Calculated properties

According to r²SCAN, tetragonal SrNi2AsP (space group I4mm) has a field gradient Vzz (P) of 2.63 ×10²¹ V/m² and a field gradient's asymmetry (P) of 0.00. According to r²SCAN, tetragonal VPdCu (space group P4/nmm) has a field gradient Vzz (V) of 2.13 ×10²¹ V/m², a field gradient's asymmetry (V) of 0.00, a quadrupole coupling size (V) of 2.68 MHz, a highest NQR line (V) of 0.574 MHz, a field gradient Vzz (Pd) of -7.47 ×10²¹ V/m² and a field gradient's asymmetry (Pd) of 0.00. According to HSE, triclinic C18H8B2N4O4 (space group P-1) has a calculated least direct gap of 1.44 eV and a calculated band gap with spin-orbit coupling of 1.08 eV. According to HSE, orthorhombic Rb2USe3S (space group Immm) has a calculated least direct gap of 0.98 eV, a calculated band gap with spin-orbit coupling of 0.58 eV and a calculated least direct gap with spin-orbit coupling of 0.58 eV. According to HSE, orthorhombic LiPd2O4 (space group Imma) has a calculated least direct gap of 2.24 eV. At the r²SCAN level, orthorhombic K3CoO2 (space group Pnma) shows a Neel temperature of 5.4 K, a mean field temperature of 11 K, a Curie Weiss temperature of -13 K, a magnon bandwidth of 2.7 meV, a fastest magnon speed of 1.3 km/s and a slowest magnon speed of 0.69 km/s. At the r²SCAN level, orthorhombic HfZr2As3 (space group Immm) shows an interband ε2 (0.5 eV) of 77, an interband ε2 (0.75 eV) of 19, an interband ε2 (1 eV) of 12, an interband ε2 (1.25 eV) of 9.0, an interband ε2 (1.5 eV) of 8.2 and an interband ε2 (2 eV) of 9.3. At the r²SCAN+U level, orthorhombic Li2FeScO4 (space group Imma) shows an electrons per atom (filled shells, Fe 3d) of 5.7, a band centre from the valence band top (filled shells, Fe 3d) of -5.68 eV, an electrons per atom (filled shells, Sc 3d) of 1.3, a band centre from the valence band top (filled shells, Sc 3d) of -3.02 eV, an electrons per atom (filled shells, O 2p) of 5.2 and a band centre from the valence band top (filled shells, O 2p) of -2.44 eV.